When the third transition state in the aqueous cleavage of the Si-N bond of SiF3-NHSiH3 (a cluster model of silicon nitride) by acetic acid (3 further explicit waters, etchant at 1 mol/L, associative path; at this point: H transfer) is calculated with B3LYP-D4/C-PCM, the silicon–nitrogen separation along the bond to the leaving group is 1.792 angstrom and the unsigned wavenumber of the imaginary mode is 952 1/cm.
We ran B3LYP-D4/C-PCM on the first transition state in the aqueous cleavage of the Si-N bond of Si(NH2)2F-NHSiH3 (a cluster model of silicon nitride) by HF (1 further explicit water, etchant at 1 mol/L, associative path; at this point: Si-F forms) and found that its silicon–nitrogen separation along the bond to the leaving group is 1.688 angstrom, its unsigned wavenumber of the imaginary mode is 90 1/cm, its length of the partially formed Si-F bond is 2.788 angstrom and its angle θ between the incipient bond and the bond to the leaving group (LG) is 82 degrees.
When the gas-phase reaction Si(CH3)3(N(CH3)2) + B(OH)(OSiH3)2 → Si(CH3)3(OB(OSiH3)2) + HN(CH3)2 (second reactant: a molecular model of boron's hydroxyl; surface modeled: silica) is calculated with ωB97X-D3(BJ), the length of the reacting Si–N bond in the first reactant is 1.74 angstrom, the Mayer bond order in reactant 1 of the Si–N bond involved in the reaction is 1.07, the Si Hirshfeld charge (first reactant) is 0.41 e, the reacting H-O bond distance in reactant 2 is 0.96 angstrom and the Mayer bond order (MBO) of the reactive H–O bond in the second reactant is 0.91.
We ran B3LYP-D4/C-PCM on the third transition state for H3PO4-assisted hydrolysis of the Si–N bond in the silicon nitride cluster model Si(NH2)3-NHSi(NH2)3 in aqueous solution (3 further explicit waters, etchant at 1 mol/L, associative path; at this point: H transfer) and found that its silicon–nitrogen separation along the bond to the leaving group is 1.849 angstrom and its unsigned wavenumber of the imaginary mode is 933 1/cm.
When the second transition state of the Si-N bond-breaking wet-etch reaction of Si(NH2)2(OH)-N(SiH3)2 (SiN_x cluster model) with aqueous OH⁻ (3 further explicit waters, etchant at 1 mol/L, associative path; at this point: Si-N breaks) is calculated with B3LYP-D4/C-PCM, the silicon–nitrogen separation along the bond to the leaving group is 2.452 angstrom and the unsigned wavenumber of the imaginary mode is 167 1/cm.
When the sixth intermediate in the aqueous cleavage of the Si-N bond of Si(NH2)3-NHSiH3 (a cluster model of silicon nitride) by acid hydrolysis with H3O⁺ (3 further explicit waters, etchant at 1 mol/L, associative path; at this point: adduct) is calculated with B3LYP-D4/C-PCM, the silicon–nitrogen separation along the bond to the leaving group is 2.031 angstrom.
When the first transition state in the aqueous cleavage of the Si-N bond of Si(NHSiH3)2(OH)-NHSiH3 (a cluster model of silicon nitride) by F⁻ (3 further explicit waters, etchant at 1 mol/L, associative path; at this point: Si-F forms) is calculated with B3LYP-D4/C-PCM, the silicon–nitrogen separation along the bond to the leaving group is 1.745 angstrom, the unsigned wavenumber of the imaginary mode is 121 1/cm, the length of the partially formed Si-F bond is 2.231 angstrom and the angle θ between the incipient bond and the bond to the leaving group (LG) is 81 degrees.
When the sixth transition state in the aqueous cleavage of the Si-N bond of Si(NH2)2-NH in the ring Si(NH2)2NH(SiH2NH) (a cluster model of silicon nitride) by water (helped by H3PO4) (3 further explicit waters, etchant at 1 mol/L, associative path; at this point: Si-N breaks) is calculated with B3LYP-D4/C-PCM, the silicon–nitrogen separation along the bond to the leaving group is 2.443 angstrom and the unsigned wavenumber of the imaginary mode is 133 1/cm.
When the first intermediate in the aqueous cleavage of the Si-N bond of Si(OSiH3)(NH2)2-NHSiH3 (a cluster model of silicon oxynitride) by H3PO4 (3 further explicit waters, etchant at 1 mol/L, associative path; at this point: adduct) is calculated with B3LYP-D4/C-PCM, the silicon–nitrogen separation along the bond to the leaving group is 1.729 angstrom.
When the second intermediate in the aqueous cleavage of the Si-N bond of Si(NH2)3-NHSi(CH3)3 (a cluster model of SiCN) by water (3 further explicit waters, in pure water, associative path; at this point: adduct) is calculated with B3LYP-D4/C-PCM, the silicon–nitrogen separation along the bond to the leaving group is 1.984 angstrom, the Si–O distance to the incoming group is 1.648 angstrom and the angle θ between the newly formed bond and the bond to the leaving group (LG) is 94 degrees.
We ran B3LYP-D4/C-PCM on the first transition state in the aqueous cleavage of the Si-N bond of Si(NH2)-NH at a corner of the cage Si4(NH)6, whose other corners bear H (a cluster model of silicon nitride) by acid hydrolysis with H3O⁺ (3 further explicit waters, etchant at 1 mol/L, associative path; at this point: Si-O forms) and found that its silicon–nitrogen separation along the bond to the leaving group is 1.919 angstrom, its unsigned wavenumber of the imaginary mode is 86 1/cm, its length of the partially formed Si-O bond is 2.550 angstrom and its angle θ between the incipient bond and the bond to the leaving group (LG) is 177 degrees.
When the SiCN model cluster Si(CH3)2(NH2)-NHSiH3 at the first transition state of its silicon–nitrogen bond cleavage by HF in aqueous medium (3 further explicit waters, etchant at 1 mol/L, associative path; at this point: Si-F forms) is calculated with B3LYP-D4/C-PCM, the silicon–nitrogen separation along the bond to the leaving group is 1.721 angstrom, the unsigned wavenumber of the imaginary mode is 94 1/cm, the length of the partially formed Si-F bond is 2.504 angstrom and the angle θ between the incipient bond and the bond to the leaving group (LG) is 82 degrees.
When the fourth intermediate in the aqueous cleavage of the Si-N bond of Si(NHSiH3)2F-NHSiH3 (a cluster model of silicon nitride) by HF with H3O⁺ (3 further explicit waters, etchant at 1 mol/L, its parts already together, associative path; at this point: adduct) is calculated with B3LYP-D4/C-PCM, the silicon–nitrogen separation along the bond to the leaving group is 1.771 angstrom, the Si–O distance to the incoming group is 1.870 angstrom and the angle θ between the newly formed bond and the bond to the leaving group (LG) is 178 degrees.
We ran ωB97X-D3(BJ) on the gas-phase protolysis Si(CH3)3(N(CH3)2) + N2H4 → Si(CH3)2(N(CH3)2)(NHNH2) + CH4 and found that its length of the newly formed Si–N bond in the first product is 1.73 angstrom, its BO_Mayer(Si–N) of the new bond in product 1 is 1.24, its q_Hirshfeld(Si) in product 1 is 0.43 e, its r_H–C (new bond in product 2) is 1.10 angstrom and its Mayer bond index for the H-C bond formed in the second product is 1.00.
We ran B3LYP-D4/C-PCM on the third transition state in the aqueous cleavage of the Si-N bond of Si(NH2)3-NHSiH3 (a cluster model of silicon nitride) by water (helped by H2PO4⁻) (3 further explicit waters, etchant at 1 mol/L, associative path; at this point: H transfer) and found that its silicon–nitrogen separation along the bond to the leaving group is 1.882 angstrom and its unsigned wavenumber of the imaginary mode is 705 1/cm.
We ran B3LYP-D4/C-PCM on the third intermediate in the aqueous cleavage of the Si-N bond of Si(NH2)3-NHSi(CH3)3 (a cluster model of SiCN) by water (3 further explicit waters, in pure water, associative path; at this point: adduct) and found that its silicon–nitrogen separation along the bond to the leaving group is 2.033 angstrom, its Si–O distance to the incoming group is 1.610 angstrom and its angle θ between the newly formed bond and the bond to the leaving group (LG) is 93 degrees.
When the gas-phase reaction Si(CH3)3(NHSi(CH3)3) + C6H5OH → Si(CH3)3(OC6H5) + Si(CH3)3(NH2) (second reactant: a molecular model of a phenolic hydroxyl; surface modeled: an oxidised carbon mask, or a resist) is calculated with ωB97X-D3(BJ), the length of the reacting Si–N bond in the first reactant is 1.73 angstrom, the Mayer bond order in reactant 1 of the Si–N bond involved in the reaction is 1.08, the partial charge on the reacting silicon atom of the first reactant (Hirshfeld) is 0.42 e, the reacting H-O bond distance in reactant 2 is 0.96 angstrom and the Mayer bond order (MBO) of the reactive H–O bond in the second reactant is 0.96.
When the first transition state in the aqueous cleavage of the Si-N bond of Si(NH2)3-NHCH3 (a cluster model of SiCN) by water (3 further explicit waters, in pure water, associative path; at this point: Si-O forms) is calculated with B3LYP-D4/C-PCM, the silicon–nitrogen separation along the bond to the leaving group is 1.874 angstrom, the unsigned wavenumber of the imaginary mode is 121 1/cm, the length of the partially formed Si-O bond is 2.563 angstrom and the angle θ between the incipient bond and the bond to the leaving group (LG) is 72 degrees.
When the reactant complex of the gas-phase reaction Si(CH3)2(N(CH3)2)2 + cyclo[OSiH2OSiH2] → Si(CH3)2(N(CH3)2)(OSiH2OSiH2N(CH3)2) (singlet; second reactant: a molecular model of a siloxane ring of two Si; surface modeled: silica) is calculated with ωB97X-D3(BJ), the Si–N distance (bond formed in the reaction) is 2.10 angstrom and the Mayer bond order of the Si–N bond formed in the reaction is 0.50.
We ran B3LYP-D4/C-PCM on the second intermediate species in Si–N bond rupture through attack of OH⁻ on Si(NH2)(OH)2-NH2 (a molecular model of silicon nitride) in aqueous medium (3 further explicit waters, etchant at 1 mol/L, associative path; at this point: adduct) and found that its silicon–nitrogen separation along the bond to the leaving group is 1.725 angstrom.
When the first transition state in the aqueous cleavage of the Si-N bond of SiF3-NHSiH3 (a cluster model of silicon nitride) by HF with HCl (3 further explicit waters, etchant at 1 mol/L, its parts already together, associative path; at this point: Si-F forms) is calculated with B3LYP-D4/C-PCM, the silicon–nitrogen separation along the bond to the leaving group is 1.668 angstrom, the unsigned wavenumber of the imaginary mode is 50 1/cm, the length of the partially formed Si-F bond is 2.829 angstrom and the angle θ between the incipient bond and the bond to the leaving group (LG) is 78 degrees.
We ran B3LYP-D4/C-PCM on the sixth transition state in the aqueous cleavage of the Si-N bond of Si(OSiH3)(NH2)2-NHSiH3 (a cluster model of silicon oxynitride) by water (helped by H3PO4) (3 further explicit waters, etchant at 1 mol/L, associative path; at this point: 2 H transfers) and found that its silicon–nitrogen separation along the bond to the leaving group is 1.801 angstrom and its unsigned wavenumber of the imaginary mode is 986 1/cm.
We ran B3LYP-D4/C-PCM on the second intermediate in the aqueous cleavage of the Si-N bond of Si(NH2)3-NHSi(CH3)3 (a cluster model of SiCN) by HF with H3O⁺ (3 further explicit waters, etchant at 1 mol/L, its parts already together, associative path; at this point: adduct) and found that its silicon–nitrogen separation along the bond to the leaving group is 1.760 angstrom.
We ran B3LYP-D4/C-PCM on the second intermediate in the aqueous cleavage of the Si-N bond of Si(NHSiH3)F2-NHSiH3 (a cluster model of silicon nitride) by HF (3 further explicit waters, etchant at 1 mol/L, associative path; at this point: adduct) and found that its silicon–nitrogen separation along the bond to the leaving group is 1.959 angstrom.
When the first intermediate in the aqueous cleavage of the Si-N bond of Si(NHSiH3)2F-NHSiH3 (a cluster model of silicon nitride) by NH2OH (by its O) (3 further explicit waters, etchant at 1 mol/L, associative path; at this point: adduct) is calculated with B3LYP-D4/C-PCM, the silicon–nitrogen separation along the bond to the leaving group is 1.745 angstrom, the Si–O distance to the incoming group is 1.856 angstrom and the angle θ between the newly formed bond and the bond to the leaving group (LG) is 91 degrees.
When the second transition state in the aqueous cleavage of the Si-N bond of Si(NHSiH3)2F-NHSiH3 (a cluster model of silicon nitride) by HO2⁻ (keeping its O-O bond) (3 further explicit waters, etchant at 1 mol/L, associative path; at this point: H transfer) is calculated with B3LYP-D4/C-PCM, the silicon–nitrogen separation along the bond to the leaving group is 1.841 angstrom and the unsigned wavenumber of the imaginary mode is 914 1/cm.
We ran B3LYP-D4/C-PCM on the second intermediate in the aqueous cleavage of the Si-N bond of Si(NH2)2(OH)-NHSiH3 (a cluster model of silicon nitride) by H2O2 (keeping its O-O bond) (3 further explicit waters, etchant at 1 mol/L, associative path; at this point: adduct) and found that its silicon–nitrogen separation along the bond to the leaving group is 1.946 angstrom.
When the third intermediate in the aqueous cleavage of the Si-N bond of Si(NH2)2F-N(SiH3)2 (a cluster model of silicon nitride) by H3PO4 (3 further explicit waters, etchant at 1 mol/L, associative path; at this point: adduct) is calculated with B3LYP-D4/C-PCM, the silicon–nitrogen separation along the bond to the leaving group is 1.791 angstrom.
We ran B3LYP-D4/C-PCM on the second transition state in the aqueous cleavage of the Si-N bond of Si(NHSiH3)2F-NHSiH3 (a cluster model of silicon nitride) by HF2⁻ with NH4⁺ (3 further explicit waters, etchant at 1 mol/L, its parts already together, associative path; at this point: 2 H transfers) and found that its silicon–nitrogen separation along the bond to the leaving group is 1.801 angstrom and its unsigned wavenumber of the imaginary mode is 341 1/cm.
When the first intermediate in the aqueous cleavage of the Si-N bond of Si(NH2)2-NH in the ring Si(NH2)2NH(SiH2NH)2 (a cluster model of silicon nitride) by water (helped by H3PO4) (3 further explicit waters, etchant at 1 mol/L, associative path; at this point: adduct) is calculated with B3LYP-D4/C-PCM, the silicon–nitrogen separation along the bond to the leaving group is 1.722 angstrom, the Si–O distance to the incoming group is 1.988 angstrom and the angle θ between the newly formed bond and the bond to the leaving group (LG) is 89 degrees.
When transition state 2 of the aqueous Si(OH)3-N(SiH3)2 + NH3 reaction (Si-N cleavage, silicon nitride cluster model) (3 further explicit waters, etchant at 1 mol/L, associative path; at this point: Si-N breaks) is calculated with B3LYP-D4/C-PCM, the silicon–nitrogen separation along the bond to the leaving group is 2.284 angstrom and the unsigned wavenumber of the imaginary mode is 134 1/cm.
When the first intermediate in the aqueous cleavage of the Si-N bond of SiH2(NH2)-NHSiH3 (a cluster model of hydrogen-rich nitride or polysilazane) by water (3 further explicit waters, in pure water, associative path; at this point: adduct) is calculated with B3LYP-D4/C-PCM, the silicon–nitrogen separation along the bond to the leaving group is 1.755 angstrom, the Si–O distance to the incoming group is 1.759 angstrom and the angle θ between the newly formed bond and the bond to the leaving group (LG) is 95 degrees.